compound, space group, case, functional, remark, highest-frequency Γ mode without LO–TO splitting [cm⁻¹]
hcp Cd, P6₃/mmc, at 3 GPa, PET-OMAD-S (machine-learned potential), without LO-TO splitting, 124
ScNiO₃, Pnma, -, PET-OMat-S (machine-learned potential), without LO-TO splitting, 597
W₂Ru₅Ir, Amm2, -, MACE-MPA-0 (machine-learned potential), without LO-TO splitting, 206
TaNb5W4Al2, I4mm, -, PET-OMat-S (machine-learned potential), without LO-TO splitting, 315
MnAl₂GeO₆, R3, -, DFT-PBEsol, without LO-TO splitting, 704
Nb₄Mo, R3̄m, -, PET-OMat-S (machine-learned potential), without LO-TO splitting, 213
NiVO3, R-3, -, DFT-PBEsol, doubtful; without LO-TO splitting, 633
Sr₄OSe₃, P4/mmm, -, SevenNet-0 (machine-learned potential), without LO-TO splitting, 300
Ti₃Ir₂PdZnIn₂, Amm2, -, MACE-MPA-0 (machine-learned potential), without LO-TO splitting, 251
SbGaO₃, R3m, -, MACE-MPA-0 (machine-learned potential), without LO-TO splitting, 642
Ca2ScAgS4, P2/m, -, MACE-MPA-0 (machine-learned potential), without LO-TO splitting, 277
NbMoCo6, P-6m2, -, MACE-MPA-0 (machine-learned potential), without LO-TO splitting, 257